First-principles data

Co3Ga [P63/mmc]; DFT (r2SCAN); largest atomic moment 1.77 μB; magnetisation 1.27 T; size of the spin polarisation at Fermi level 73 %
Rb3Ag3P2 [R-3m]; DFT (r2SCAN); lattice thermal conductivity in its best direction at 300 K by the Boltzmann equation in r2SCAN 0.74 W/(m K)
DyFe4B [P6/mmm]; DFT (r2SCAN); formation energy -0.18 eV per atom
YPt5Al2 [I4/mmm]; DFT (r2SCAN); mean ε2 of the transitions between bands from 800 to 2500 nm 25.3; mean absorption of a small sphere in water from 700 to 1350 nm 4.6 μm² per μm³; mean absorption of a small sphere in water from 400 to 700 nm 11.2 μm² per μm³
LaMg3Si8 [P-4m2]; DFT (r2SCAN); magnetic moment 0.00 μB per atom
ordered MgSe0.2S0.8 [I4/mmm]; MPB, on r²SCAN with the gap of HSE06; least pitch of two waveguides at 532 nm 698 nm
Ta3Al2C [P4132]; DFT (r2SCAN); volume 14.6 Å³ per atom
CrVO4-type TiPO4 [Cmcm]; DFT (r2SCAN); formation energy -2.78 eV per atom
Hf4N(041) [Cmce]; r²SCAN+rVV10; surface energy 2.38 J/m²
ZrTaN [P4/nmm]; DFT (PBEsol); magnetic moment 0.00 μB per atom
zincblende TlP, temperature: 300, mass of: P, mass: 204.4; Boltzmann equation in r²SCAN, with P's mass set to 204.4; mean width of the phonons, as a share of their frequency, at 300 K by the Boltzmann equation in r2SCAN, with one element's mass changed 1.50 %; share of the lattice thermal conductivity that is tunnelling between modes at 300 K by the Boltzmann equation in r2SCAN, with one element's mass changed 1.00 %; share of the heat-carrying phonons' scattering that is by four-phonon collisions at 300 K by the Boltzmann equation in r2SCAN, with one element's mass changed 22.0 %; free path beyond which half of the heat is carried at 300 K by the Boltzmann equation in r2SCAN, with one element's mass changed 199.7 nm
CsGaS2-mC16, temperature: 300; hybrid DFT (HSE06); lattice thermal conductivity in its best direction at 300 K by the Boltzmann equation in HSE06 3.18 W/(m K); mean lattice thermal conductivity with one isotope of each element at 300 K by the Boltzmann equation in HSE06 1.31 W/(m K); share of the heat-carrying phonons' scattering that is by four-phonon collisions at 300 K by the Boltzmann equation in HSE06 25.7 %; free path beyond which half of the heat is carried at 300 K by the Boltzmann equation in HSE06 6.8 nm; lattice thermal conductivity along a at 300 K by the Boltzmann equation in HSE06 0.72 W/(m K); lattice thermal conductivity along b at 300 K by the Boltzmann equation in HSE06 0.29 W/(m K)
Ba3GeO4 [Pnma]; MPB, on r²SCAN with the gap of HSE06; shortest wavelength at which a waveguide's dispersion is anomalous 860 nm
defect chalcopyrite CoGa2S4; r²SCAN+rVV10; largest atomic moment 2.33 μB; magnetisation 0.00 T; lead of parallel spins over the best other order -10 meV per magnetic atom
KB6 [Pm-3m]; DFT (r2SCAN); width of the clear window above the lowest plasmon 0.97 eV; width of the hyperbolic range of photon energy 0.00 eV; chroma C* 71; lightness L* 45; redness a* 70; yellowness b* 14
Rb3BP2(010) [C2/c]; DFT (r2SCAN); surface energy 0.23 J/m²